The band of the bend of OH bonded to Ru and Si (one mode per cell) at the reacting site before the step O-Ru(EtCp)* + N2H4 → O-Ru(NHNH2)* + EtCpH (earlier: Ru(EtCp)(dmpd) binds at O-H and loses dmpd as Hdmpd; dmpd = 2,4-dimethylpentadienyl) on hydroxylated α-cristobalite SiO2(101) (single silanols, 4.9 OH/nm²) (1.6 nm² surface cell) was studied in DFT-PBEsol (remark: such values missed their lab check in r2SCAN+rVV10; another conformer than in r2SCAN+rVV10), where its harmonic wavenumber equals 1026 cm-1.

Within r²SCAN+rVV10, a gain peak (mostly the C-C stretch of CH bonded to two C and Pt) in the infrared difference spectrum (after less before, reacting groups only, field normal to the surface, 20 cm-1 line width) of the step Pt(MeCp)Me3 → C9H15Pt* + H* (Pt(MeCp)Me3 dissociates at a C-H bond of the ring's methyl) on Ru(0001), with a quarter layer of O in hcp hollows (2×2) (1.0 nm² cell) (remark: such values missed their lab check in r2SCAN+rVV10; the product may have lower forms) is found to have a harmonic wavenumber of 1378 cm-1.

Within HSE06 at r²SCAN's lattice, a P-for-S substitution in zinc-blende ZnS [F-43m] (charge -1, Td symmetry, local vibrational mode: the 2nd highest of 2, mostly of atoms other than the defect's P, in a phonon gap) (remark: its lab check passed, but had no case like this) is found to have a harmonic wavenumber (64-site cell, one k-point) of 228 cm-1.

The band of the scissor of CH2 bonded to C and N (mixed with the antisymmetric deformation of CH3 bonded to C; 2 modes per cell) at the reacting site before the step O-SiH2(NEt2)* + H2O → O-SiH2(OH)* + HNEt2 (earlier: SiH2(NEt2)2 binds at O-H and loses NEt2 as HNEt2) on amorphous InGaZnO4 with 6.9 OH per nm² (1.2 nm² cell) was studied in rev-vdW-DF2 (remark: such values missed their lab check in r2SCAN+rVV10; one small patch, and a learned potential made the glass), where its harmonic wavenumber (intensity-weighted mean) equals 1451 cm-1.